We ran DFT (r2SCAN) on Co6HfSi4 (P-6m2, hexagonal) and found that its lattice parameter a is 6.464 Å, its length of lattice vector c is 3.517 Å, its calculated density is 8.409 g cm⁻³, its avg. NN distance rNN is 2.289 Å and its Hf–neighbour distance averaged over the 12 closest atoms is 2.842 Å.
We ran DFT-LDA on a neutral Si vacancy in TiIrSi (Pnma, orthorhombic) (24-atom cell) (remark: doubtful: the average over energy may be far from the value at the Fermi level itself, and can even change the other way) and found that its D(E) averaged from about 0.4 eV below to about 0.4 eV above EF is 0.659 states/eV per atom.
When Ta2W2VC5 (110) (I4/mmm, tetragonal) (6.5 Å film) is calculated with HISS, the D(E) averaged from about 0.2 eV below to about 0.2 eV above EF is 0.361 states/eV per atom.
When the (11-20) face of dizirconium carbide (Zr2C) (R-3m, rhombohedral) (6.6 Å film) is calculated with r²SCAN+rVV10, the surface energy is 2.77 J m⁻².
When the (110) surface of ZrAg2In (Fm-3m) (9.5 Å film) is calculated with PET-OMAD-S (machine-learned potential), the surface energy is 1.18 J m⁻².
When a neutral Ag vacancy (next to 6 Ag, 1 Al and 7 Mg) in Mg3Ag4Al (R-3m, rhombohedral) (32-atom cell) is calculated with optPBE-vdW, the D(E) averaged from about 0.4 eV below to about 0.4 eV above EF is 0.283 states/eV per atom.
When WMo2Co2 (I4mm, tetragonal) is calculated with PET-OMat-S (machine-learned potential), the bulk elastic modulus is 237 GPa.
We ran N12-SX on CdZn3S3Se (010) (Cm, monoclinic) (9.8 Å film) and found that its computed bandgap is 3.31 eV.
When Co3Ru3Ge2Si (P-62m, hexagonal) is calculated with WC (remark: doubtful: it includes the strain energy of another functional's geometry), the mixing enthalpy with respect to P-62m Ru6Ge2Si and P-62m Co6Ge2Si is 32.23 meV atom⁻¹.
When the (110) surface of Sr4AuGa (P4/mmm) (10.9 Å film) is calculated with SOGGA (remark: doubtful: it includes the strain energy of another functional's geometry), the surface energy is 0.53 J m⁻².
When TiW3 (110) (Fm-3m, cubic) (4.4 Å film) is calculated with DFT (r2SCAN), the work function is 4.66 eV.
When the (100) surface of Cu2GeSSe2 (Cmc21) (11.5 Å film) is calculated with DFT (r2SCAN), the surface energy is 0.21 J m⁻².
We ran DFT-LDA on BeZn2SeTe2 (P3m1, trigonal) and found that its computed bandgap is 0.66 eV.
When InTeS (110) (Cmcm, orthorhombic) (11.3 Å film) is calculated with mBEEF (remark: doubtful: it includes the strain energy of another functional's geometry), the surface energy is 0.42 J m⁻².
When a neutral V vacancy (site 2 of 2) in V2NbMoTe8 (Pmm2) (24-atom cell) is calculated with hybrid DFT (HSE06), the D(E) averaged from about 0.4 eV below to about 0.4 eV above EF is 0.362 states/eV per atom, the spin polarization near EF is -2.85 % and the maximum spin magnetic moment on a single atom is 1.408 Bohr magnetons.
When a P atom occupying a C lattice site in dititanium carbide (Ti2C) (Fd-3m, cubic) (12.5% P) is calculated with DFT-LDA, the D(E) averaged from about 0.4 eV below to about 0.4 eV above EF is 0.637 states/eV per atom.